* aqueous conversion of [TaO(C2H4NO2)(OH)4]²⁻ (distorted octahedral, singlet, ligand bound by 1 amine N) to [TaO2(C2H4NO2)(OH)2]²⁻ (octahedral, singlet, ligand bound by 1 amine N and 1 carboxyl O), balanced by liquid water; ligand, in any protonation state: glycinate: LC-ωPBE-D3(BJ)/SMD//B3LYP-D4 with no outer waters (remark: not checked against measurements) standard Gibbs energy change at 25 °C 2.7 kJ/mol